{"formula": "BaIn4Ga3", "sg": "P4/mmm", "case": "neutral Ga-on-In antisite, supercell of 32 atoms", "xc": "DFT-r2SCAN", "mean outward displacement of first-shell atoms from the defect site [Å]": -0.100, "max. displacement of host atoms [Å]": 0.117}
{"formula": "CaMg8Al4", "sg": "C2/m", "case": "neutral Al-on-Mg antisite (14-fold site), supercell of 26 atoms", "xc": "DFT-r2SCAN", "mean outward displacement of first-shell atoms from the defect site [Å]": -0.025, "max. displacement of host atoms [Å]": 0.092}
{"formula": "Cd5HgSeTe5", "sg": "P3m1", "case": "neutral missing Cd atom (site 5 of 5), supercell of 36 atoms", "xc": "DFT-r2SCAN", "mean outward displacement of first-shell atoms from the defect site [Å]": -0.207, "max. displacement of host atoms [Å]": 0.225}
{"formula": "Sn2OF2", "sg": "C2/m", "case": "neutral missing O atom, supercell of 30 atoms", "xc": "r2SCAN+rVV10", "mean outward displacement of first-shell atoms from the defect site [Å]": -0.196, "max. displacement of host atoms [Å]": 0.337}
{"formula": "CaInAlS4", "sg": "Cmcm", "case": "neutral Ca-on-In antisite, 28-atom cell", "xc": "DFT-r2SCAN", "mean outward displacement of first-shell atoms from the defect site [Å]": 0.138, "max. displacement of host atoms [Å]": 0.799}
{"formula": "RbMg4Sb3", "sg": "P4/mmm", "case": "neutral missing Rb atom, supercell of 32 atoms", "xc": "DFT-r2SCAN", "mean outward displacement of first-shell atoms from the defect site [Å]": -0.003, "max. displacement of host atoms [Å]": 0.088}
{"formula": "gadolinium pyrosilicate", "sg": "P21/c", "case": "neutral missing O atom (site 4 of 4), supercell of 44 atoms", "xc": "DFT-PBEsol", "mean outward displacement of first-shell atoms from the defect site [Å]": -0.211, "max. displacement of host atoms [Å]": 0.211}
{"formula": "YSc2Al3N6", "sg": "P-3m1", "case": "neutral Al-on-Y antisite, supercell of 48 atoms", "xc": "DFT-r2SCAN", "mean outward displacement of first-shell atoms from the defect site [Å]": -0.120, "max. displacement of host atoms [Å]": 0.121}
{"formula": "TiPtAl", "sg": "P63/mmc", "case": "neutral Al-on-Ti antisite, supercell of 36 atoms", "xc": "DFT-r2SCAN", "mean outward displacement of first-shell atoms from the defect site [Å]": 0.003, "max. displacement of host atoms [Å]": 0.103}
{"formula": "Ba5GaSi2", "sg": "I4/mcm", "case": "neutral Ba vacancy (13-fold site), 32-atom cell", "xc": "DFT-r2SCAN", "mean outward displacement of first-shell atoms from the defect site [Å]": -0.098, "max. displacement of host atoms [Å]": 1.080}
{"formula": "Fe5Co5PtNi", "sg": "Imm2", "case": "neutral missing Co atom (site 2 of 5), supercell of 24 atoms", "xc": "DFT-r2SCAN", "remark": "doubtful: the result may have an error that comes from the set-up or the analysis", "mean outward displacement of first-shell atoms from the defect site [Å]": -0.050}
{"formula": "SrPd6Si4", "sg": "P-6m2", "case": "neutral Si-on-Pd antisite (11-fold site), supercell of 33 atoms", "xc": "DFT-r2SCAN", "mean outward displacement of first-shell atoms from the defect site [Å]": 0.019, "max. displacement of host atoms [Å]": 0.070}